amorphous In-Ga-Zn oxide (In:Ga:Zn = 10:1:1), In atom (bonded to 5 O; 3.08 Å from the defect) at interstitial H (charge -1; as a hydroxyl; nearest metals Ga at 2.4 Å, In at 2.8 Å, In at 3.0 Å, In at 3.1 Å and In at 3.1 Å)
functional: HSE06 on r2SCAN geometries
remark: such values missed their lab check, which had only other elements; a learned potential made the glass; metals trap two of the electrons, and in HSE06 such forms are almost never as stable as charge +1; includes a lasting rearrangement of the glass
C_Q(¹¹⁵In): 145 MHz

H2S on the clean SrO-terminated tetragonal SrTiO3(001) surface, molecular adsorbate, areal density 0.83 nm⁻²
functional: HSE06-D3//r2SCAN+rVV10
remark: not checked against measurements; the real surface's reconstruction is left out; at best metastable, as a reacted form is lower in r2SCAN+rVV10
E_ads (negative for stable adsorption): -0.55 eV

dissociative electron attachment to gas-phase NCl yielding Cl⁻ and N
functional: CCSD(T)//ωB97X-D3(BJ)
remark: not checked against measurements
thermodynamic threshold energy at 0 K: -0.91 eV

F-terminated Si(100)-(2×1) (one F per dimer atom), etch step (*Si)2(*SiF)SiF + H2O(g) → (*Si)2SiF(OH) + *SiHF (H2O breaking the Si-Si dimer bond), A_cell = 1.18 nm²
functional: transition-state theory on r2SCAN+rVV10
remark: this method missed its lab check on barriers
log₁₀[r(1 Torr, 25 °C)/s⁻¹] for reaction from the gas phase (r per free site): -8.5
log₁₀[r(1 Torr, 250 °C)/s⁻¹] for reaction from the gas phase (r per free site): -3.8
log₁₀[r(1 Torr, 600 °C)/s⁻¹] for reaction from the gas phase (r per free site): -1.3
log base 10 of the per-second reaction rate constant of the adsorbed species at 25 °C: -6.8
log base 10 of the per-second reaction rate constant of the adsorbed species at 250 °C: 1.2
log base 10 of the per-second reaction rate constant of the adsorbed species at 600 °C: 5.4